[HSE06 ΔSCF on r2SCAN+rVV10 geometries] hydroxylated bixbyite In2O3(111) surface with 3.4 bridging OH groups per nm², Sn atom (in C6H18N3Sn; bonded to 3 N, and to O of the surface) of the adsorbed product of the step O-H* + Sn(NMe2)4 → O-Sn(NMe2)3* + HNMe2, coverage 0.56 per nm² (remark: not checked against measurements; the product may have lower forms): core-level Sn 3d5/2 binding-energy shift (relative to Sn bonded to 4 N in gaseous Sn(NMe2)4) = -0.45 eV